First-principles data

compound  symmetry  system  theory  result  measured
CuBe3AlO5  R-3m  -  DFT-r2SCAN  density 4.10 g/cm³; energy above competing phases 5 meV/atom; cohesive energy 6.01 eV/atom  -
Mg3Zr4N7  I4/mmm  -  DFT-r2SCAN  density 5.55 g/cm³; energy above competing phases 25 meV/atom; cohesive energy 6.03 eV/atom; states at Fermi level 0.10 per eV per atom  -
Na2Li4Au3Sn3  P3m1  -  r2SCAN+rVV10  density 7.70 g/cm³; cohesive energy 3.00 eV/atom; states at Fermi level 0.288 per eV per atom  -
SrSnF4  P4/nmm  -  r2SCAN+rVV10  density 5.10 g/cm³; energy above competing phases 15 meV/atom; cohesive energy 4.85 eV/atom  -
SrZrO3  Pnma  -  DFT-r2SCAN  density 5.43 g/cm³; energy above competing phases -38 meV/atom; cohesive energy 6.78 eV/atom  density 5.45 g/cm³
MgTaRuIr  F-43m  -  DFT-r2SCAN  density 13.67 g/cm³; energy above competing phases -70 meV/atom; cohesive energy 6.41 eV/atom  -
Bi3O4F  I23  -  DFT-r2SCAN  density 8.74 g/cm³; energy above competing phases 4 meV/atom; cohesive energy 3.91 eV/atom  -
Ni12Zn9Sn2Ge  P-3m1  -  DFT-r2SCAN  density 9.04 g/cm³; energy above competing phases 46 meV/atom; cohesive energy 3.51 eV/atom; states at Fermi level 0.52 per eV per atom  -
K2Zn13Te14  P-4m2  -  r2SCAN+rVV10  density 5.41 g/cm³; energy above competing phases 27 meV/atom; cohesive energy 2.62 eV/atom  -
Sr7Pb2Ta2N6  C2  -  r2SCAN+rVV10  density 6.13 g/cm³; energy above competing phases 54 meV/atom; cohesive energy 4.97 eV/atom  -
MnCoAs2  P-6m2  -  DFT-r2SCAN  density 7.04 g/cm³; energy above competing phases 30 meV/atom; cohesive energy 3.73 eV/atom; states at Fermi level 0.37 per eV per atom  -
K2PtSb2  Cmcm  -  r2SCAN+rVV10  density 5.38 g/cm³; energy above competing phases 9 meV/atom; cohesive energy 3.24 eV/atom  -
Na6Ba2SrTe6  R-3  -  DFT-PBEsol  density 4.03 g/cm³  -
Ta2NbC3  Cmcm  -  DFT-r2SCAN  density 12.21 g/cm³; energy above competing phases 2 meV/atom; cohesive energy 8.22 eV/atom; states at Fermi level 0.17 per eV per atom  -
Ba3Ta3O10  C2/m  spin-restricted  DFT-r2SCAN  density 7.75 g/cm³; cohesive energy 6.87 eV/atom; states at Fermi level 0.206 per eV per atom  -
Ti2RuCu2  I4/mmm  -  DFT-r2SCAN  density 7.90 g/cm³; energy above competing phases 22 meV/atom; cohesive energy 5.08 eV/atom; states at Fermi level 0.57 per eV per atom  -
Cu2ZnSiTe3S  Cm  -  DFT-r2SCAN  density 5.46 g/cm³; energy above competing phases 48 meV/atom; cohesive energy 3.27 eV/atom  -
In3Al3SiS8  C2  -  r2SCAN+rVV10  density 3.29 g/cm³; energy above competing phases 48 meV/atom; cohesive energy 4.15 eV/atom  -
Ni2SiP  P2_1/m  -  DFT-r2SCAN  density 6.03 g/cm³; energy above competing phases 51 meV/atom; cohesive energy 4.76 eV/atom; states at Fermi level 0.42 per eV per atom  -
Cd2InO2(BO3)  Pbam  -  DFT-r2SCAN  density 6.48 g/cm³; energy above competing phases 5 meV/atom; cohesive energy 4.60 eV/atom  -
Ag2V2O7  C2/c  -  r2SCAN+U  density 4.19 g/cm³; energy above competing phases 38 meV/atom  -
WReB4  Pmma  -  DFT-r2SCAN  density 12.33 g/cm³; energy above competing phases 3 meV/atom; cohesive energy 7.08 eV/atom; states at Fermi level 0.26 per eV per atom  -
ZrW2O8  P-1  -  r2SCAN+rVV10  density 7.00 g/cm³; energy above competing phases 97 meV/atom  ZrW2O8 (cubic, P213): density 5210 kg/m³
Mg13TeS12  C2/m  -  DFT-r2SCAN  density 2.89 g/cm³; cohesive energy 3.90 eV/atom  -